Calculated properties

| compound | symmetry | theory | calculated band gap [eV] |
|---|---|---|---|
| α-O | - | MN15-L | 2.1 |
| BeZnSn2As4 | I-4 | DFT (LDA) | 0.3 |
| In$_{2}$AlAs$_{3}$ (indium aluminum arsenide) | P6$_{3}$mc | GW (G0W0@r²SCAN) | 1.1 |
| Ti3CrN4 | Pm-3m | DFT-HSE06 | 0.0 |